Simulation summary

We ran PBE0-D3(BJ)//ωB97X-D3(BJ) on gaseous GeH2F2 (name: difluorogermane) (remark: not checked against measurements) and found that its adiabatic ionization energy is 11.97 eV, its adiabatic electron affinity is 0.21 eV and its anion vertical detachment energy is 2.50 eV. When C diffusion along the (10-12)[1-210] symmetric tilt grain boundary in hcp Ru is calculated with PBEsol (remark: the same calculation in r2SCAN missed its lab check), the segregation energy from its most stable site in bulk Ru (negative if bound) is -0.84 eV. When atomic F adsorbed on TiN(111), with a full layer of O in the places of the next N, and H on one O in three (1.08 adsorbates per nm²) is calculated with vdW-DF2 (remark: an idealized termination; a bond of the surface opens), the shortest bond from adsorbate F to surface Ti is 1.82 Å. We ran DD-PBE0 on HSE06 geometries on a vacant oxygen site adjacent to a hydrogen interstitial defect in quartz-type GeO₂ (charge 0, spin 1/2, about C1 symmetry, nucleus: O with 1 H at 0.98 Å and 2 Ge at 1.80 to 2.17 Å, 3.75 Å from the atom with the most spin) (remark: this charge is never the stable one) and found that its isotropic ¹⁷O hyperfine coupling a is -38.7 MHz, its axial ¹⁷O hyperfine coupling b (A∥ = a + 2b) is -2.57 MHz, its quadrupole coupling eQVzz/h of ¹⁷O is 8.32 MHz and its net spin on the atom (in its Voronoi cell) is 0.018 electrons. When an O atom (bonded to 2 In and 2 Zn; 3.42 Å from the defect) at interstitial H (charge +1; as a hydroxyl; nearest metals Zn at 2.3 Å, In at 2.7 Å, Zn at 2.7 Å, Zn at 2.8 Å and In at 2.8 Å) in indium zinc oxide (amorphous, 1 In per 3 Zn) is calculated with LAK on r²SCAN geometries (remark: such values missed their lab check; a learned potential made the glass), the quadrupole coupling C_Q of ¹⁷O is -2.22 MHz. When bond scission in SiH₂N(CH₃)₂* yielding SiHN(CH₃)₂* + H* on Si-terminated TiSi(210) (axes chosen so that b < c < a) is calculated with rev-vdW-DF2 (remark: not checked against measurements), the reaction energy (each species adsorbed separately) is 0.09 eV. When copper at the zinc position in B4 ZnO (charge 0, spin 1/2, about Cs symmetry, nucleus: Zn with 4 O at 1.96 to 1.99 Å, 3.17 Å from the atom with the most spin, mean of 2 alike) is calculated with r²SCAN on HSE06 geometries (remark: its structure isn't quite that of the measured centre), the quadrupole coupling eQVzz/h of ⁶⁷Zn is -4.18 MHz and the net spin on the atom (in its Voronoi cell) is 0.003 electrons. We ran r²SCAN-D4//ωB97X-D3(BJ) on the gas-phase dissociative electron attachment e⁻ + MoO2FCl → MoOFCl + O⁻ (remark: not checked against measurements) and found that its thermochemical threshold energy at 0 K is 5.03 eV.